Within r2SCAN meta-GGA, the Σ9 (114)[1-10] symmetric tilt grain boundary in bcc W is found to have a shortest W-W distance of 2.59 Å.